Computed values

With TPSS, we obtain for Au3In4Sn2 (P-3m1, No. 164) (P-3m1 ordering, 67% unlike pairs) a volume of 25 Å³ per atom.
With r2SCAN, we obtain for B4N3As (Cm, No. 8) a mean distance from the As site to its 4 nearest neighbours of 1.912 Å.
Calculations on CaGe6N8 (Imm2, No. 44) with PET-MAD-S 1.6 (machine-learned potential) yield a volume of 14 Å³ per atom.
Calculations on CrMoC2 (Pmm2) with PBEsol yield a density of 7.790 g/cm³, a mean distance to the nearest neighbour of 2.080 Å, a lattice constant a of 2.721 Å, a lattice constant b of 2.799 Å, a lattice constant c of 4.814 Å and a mean distance from the Cr site to its 6 nearest neighbours of 2.073 Å.
With rSCAN, we obtain for zinc-blende BeSe (F-43m) (-1.2% uniaxial strain along [111]) an energy relative to the unstrained cell of 1.337 meV/atom and a uniaxial stress, positive in tension of -2.012 GPa.
With PET-OMat-S (machine-learned potential), we obtain for ordered Sc0.25In0.25Al0.5N (Pm, No. 6) a volume of 13 Å³ per atom.
Calculations on AgBi2S3Br (P2_1/m, No. 11) (-2.4% [100] uniaxial strain) with SevenNet-0 (machine-learned potential) yield an energy relative to the unstrained cell of 0.790 meV/atom and a uniaxial stress, positive in tension of -0.453 GPa.
Calculations on EuIn2Al2 (Imm2) with LAK yield a calculated band gap of 0.0 eV.
With r2SCAN, we obtain for TaVS5 (Pm, No. 6) a density of states within about 0.2 eV of the Fermi level of 0.385 states/eV per atom.
With PBE, we obtain for Ta3MoSe6 (R3) a calculated band gap of 0.0 eV.
Calculations on CoAuCu2Zn4 (Pmmm, No. 47) with PBEsol yield a lattice constant a of 3.508 Å, a lattice constant b of 5.379 Å, a lattice constant c of 5.453 Å, a density of 10.40 g/cm³ and a mean distance to the nearest neighbour of 2.571 Å.
With PBE, we obtain for Ti2NbAlC2 (P3m1, No. 156) (at 3 gigapascals) a density of states within about 0.4 eV of the Fermi level of 0.329 states/eV per atom.
With PBEsol, we obtain for W2MoN3 (P-6m2, No. 187) a lattice constant a of 2.848 Å, a lattice constant c of 8.595 Å, a density of 13.91 g/cm³, a mean distance to the nearest neighbour of 2.161 Å, a shortest distance from Mo to its first shell of neighbours of 2.218 Å and a longest distance from Mo to its first shell of neighbours of 2.218 Å.
Calculations on B4 magnesium oxide (biaxially strained by -1.5% in the (11-20) plane) with PBEsol yield a lowest optical phonon at the zone centre (negative if imaginary) of 194.4 cm⁻¹.
With GFN1-xTB (tight binding), we obtain for GaB3N3P (Pmm2) (at 4 GPa) a calculated smallest direct gap of 1.196 eV.
With PBE0, we obtain for InBAl2P4 (Pm, No. 6) (in the unit cell of InBAl2As4) a calculated smallest direct gap of 2.330 eV.